First-principles data

DD-PBE0 on HSE06 geometries gives Al on Si's site next to a vacancy of N in beta-Si3N4 (P63/m) (charge +1, spin 1/2, on the N site with 3 Si at a mean 1.73 Å, about Cs symmetry, nucleus: N with 3 Si at 1.69 to 1.76 Å, 1.69 Å from the atom with the most spin, mean of 2 alike, the lower in isotropic coupling's size of 2 such) (remark: this charge is never the stable one) an isotropic ¹⁴N hfcc of 5.43 MHz, an axial part b of the ¹⁴N hyperfine interaction (A∥ = a_iso + 2b) of 1.46 MHz, a CQ(¹⁴N) of -2.28 MHz and a net unpaired spin inside the atomic Voronoi polyhedron of 0.026 electrons.
HSE06 gives Mn incorporated on the Ga sublattice (Mn_Ga) in gallium(III) nitride (charge +2, spin 1, about C3v symmetry, nucleus: N with 1 Mn at 1.81 Å and 3 Ga at 2.04 Å, 1.81 Å from the atom with the most spin, mean of 4 alike) an isotropic ¹⁴N hfcc of -3.33 MHz, an axial part b of the ¹⁴N hyperfine interaction (A∥ = a_iso + 2b) of -2.53 MHz, a CQ(¹⁴N) of 1.32 MHz, a quadrupolar asymmetry parameter ηQ of 0.07, a net unpaired spin inside the atomic Voronoi polyhedron of -0.076 electrons and a local s-channel spin population (PAW-sphere projection) of -0.004 electrons.
PBEsol on HSE06 geometries predicts that antisite N on the Al sublattice (N_Al) in aluminum nitride (charge -2, spin 1, about Cs symmetry, nucleus: N with 1 N at 1.33 Å and 3 Al at 1.92 to 1.93 Å, 1.33 Å from the atom with the most spin) has an isotropic ¹⁴N hfcc of -2.39 MHz, an axial part b of the ¹⁴N hyperfine interaction (A∥ = a_iso + 2b) of -3.65 MHz, a CQ(¹⁴N) of 1.87 MHz and a net unpaired spin inside the atomic Voronoi polyhedron of 0.304 electrons.